Simulation summary

SrPt5Sb2 (Immm) by r²SCAN => average Sr Bader charge 1.45 e, average Pt Bader charge -0.56 e, average Sb Bader charge 0.69 e
SrAg2Au (Cmcm) by r²SCAN => average Sr Bader charge 1.42 e, average Ag Bader charge -0.31 e, average Au Bader charge -0.79 e
IrO3 (R-3c) by r²SCAN => Ir-5d N(EF) per eV per Ir atom 0.79, O-2p N(EF) per eV per O atom 0.31
TiIr4Zn2Sn (P4/mmm) by r²SCAN => N(EF) including spin-orbit coupling 0.26 per eV per atom
Y2Pd3AlSi4 (P-4m2) by r²SCAN => average interband ε₂ between 800 and 2500 nm 26
Pd2Cu2Sb (R-3m) by r²SCAN => distance between nearest copper atoms 2.58 Å, shortest Cu–Sb bond length 2.63 Å, shortest Pd–Sb bond length 2.66 Å
RbCoBr3 (P63/mmc) by r2SCAN+U+rVV10 => Curie–Weiss temperature -39 K
YIr3Si7 (R-3c) by HSE06 => theoretical direct band gap 0.98 eV, theoretical band gap including spin-orbit coupling 0.19 eV, theoretical smallest direct gap including spin–orbit coupling (SOC) 0.94 eV
P4O6Se (P21/c) by r2SCAN+rVV10 => formation energy per atom -1.52 eV atom⁻¹
ScZrSe3 (C2/m) by r²SCAN => DOS at the Fermi level 0.38 per eV per atom
BaZnIn (P-6m2) by r²SCAN => average Ba Bader charge 1.21 e, average Zn Bader charge -0.45 e, average In Bader charge -0.76 e
BaLaZnRuO6 (P1) by r²SCAN => formation energy per atom -2.36 eV atom⁻¹
NH4AgMoS4 (I-4) by r2SCAN+rVV10 => silver electric field gradient (Vzz) -5.67 ×10²¹ V/m², silver electric field gradient (EFG) asymmetry parameter 0.00, molybdenum electric field gradient (Vzz) 1.82 ×10²¹ V/m², molybdenum electric field gradient (EFG) asymmetry parameter 0.00, size of the Mo NMR quadrupolar coupling CQ 0.971 MHz, Mo NQR frequency ν_NQR (highest line) 0.291 MHz
Cs3SbBr2F6 (C2/m) by r²SCAN => electron effective mass along the b axis 1.0 m_e, electron effective mass along the c axis 1.1 m_e, conduction-band effective mass along a 1.5 m_e
C12H11ClFeO (P21) by r2SCAN+rVV10 shifted to the HSE06 gap => real part of the refractive index for E ∥ b at 589 nm 1.75, refractive index at 589 nm nearly normal to the ab plane 1.80, index of refraction at 4° to the a-axis for a wavelength of 589 nm 1.88
AgNbBr6 (R-3) by r2SCAN+rVV10 => shortest Nb–Br bond length 2.53 Å, shortest Ag–Br bond length 2.81 Å